Computed values

vdW-DF-cx predicts that IrRh2Al3 (P-3m1, #164) has a density of states within about 0.4 eV of the Fermi level of 0.302 states/eV per atom.

r2SCAN+rVV10 gives a slab model of the (110) surface of indium(III) phosphide (about 10 Å thick, with N for the outermost P) an ionization energy of 4.9 eV.